K2Zr(BO3)2 (#166) by r2SCAN => highest phonon frequency 1397 cm-1, highest longitudinal phonon frequency at gamma 1396 cm-1, mean phonon frequency 467 cm-1, Debye temperature of the mean phonon frequency 895 K, widest phonon gap 224 cm-1, zero point energy 86.8 meV/atom